Simulation summary

- hexagonal ScNbSnC (#186): r²SCAN states at the Fermi level per eV per atom of its element (Sc 3d) 0.45, states at the Fermi level per eV per atom of its element (Nb 4d) 0.76, states at the Fermi level per eV per atom of its element (Sn 5s) 0.032, states at the Fermi level per eV per atom of its element (Sn 5p) 0.23, states at the Fermi level per eV per atom of its element (C 2p) 0.091
- Sc4MgAg3 (Pmmm): r²SCAN states at the Fermi level per eV per atom of its element (Sc 3d) 1.08, states at the Fermi level per eV per atom of its element (Ag 4d) 0.064